regular Si-Si bond site in the near-interface region of Si(001) with a nitrided SiO2 dielectric, 1.2 Å into the Si from interface 1, total charge 0, reaction: Si-Si + H2S → Si-SH + H-Si by r²SCAN+rVV10 (remark: one path at one site in one model; not checked against measurements) -> E_a,fwd 1.79 eV, barrier height for the reverse reaction 0.94 eV, ΔE_rxn 0.85 eV
regular Si-N bond near the interface of Si3N4 on the polar faces of GaN, 1.1 Å into the amorphous Si3N4 from interface 2, the N face, (000-1), of GaN against Si3N4, total charge 0, reaction: Si-N + H2 → Si-H + H-N by HSE (remark: one path at one site in one model; the bonds that change differ from those named; not checked against measurements) -> E_a,fwd 2.35 eV, barrier height for the reverse reaction 2.36 eV, ΔE_rxn -0.01 eV
a Si dangling bond (backed by one Ge, one O and one Si) near the interface of HfO2/SiO2 on Si0.5Ge0.5(001) strained to Si, 0.7 Å into the Si0.5Ge0.5 from interface 1, the upper (001) face of Si0.5Ge0.5 against SiO2, total charge 0, reaction: Si• + H2O → Si-OH + H by r²SCAN+rVV10 (remark: one path at one site in one model; the released atom ends up bonded, not free; not checked against measurements) -> E_a,fwd 1.93 eV
a-Al2O3/a-InGa3Zn2O8 interface with a nearby oxygen vacancy, 5.1 Å into the amorphous Al2O3 from interface 2, total charge +2, reaction: H in the O vacancy + H on a nearby anion → the vacancy + H2 by r²SCAN (remark: one path at one site in one model; the reactants have a lower arrangement; not checked against measurements) -> E_a,fwd 0.67 eV, ΔE_rxn 0.65 eV